- ceria (CeO2) in Fm-3m: DFT (r2SCAN) band edge's slope at 300 K (conduction edge at a fixed lattice) -0.17 meV/K, band edge's zero point shift (conduction edge at a fixed lattice) -211 meV, band edge's shift at 300 K (conduction edge at a fixed lattice) -230 meV
- barium zirconium titanium oxide (Ba3Zr2TiO9) in P-3m1, calculated at 600 K: DFT (r2SCAN) frequency below which heat is carried (50%) 101 cm-1, frequency below which heat is carried (90%) 275 cm-1